Calculated properties

crystal & system & method & nearest-neighbour Cl–Cd distance, charge state +1 [angstrom] & displacement of Cl from the lattice site in charge state +1 [angstrom] \\
\hline
zinc blende CdS & Cl_S defect & DD-RSH-CAM & 2.74 & 0.01 \\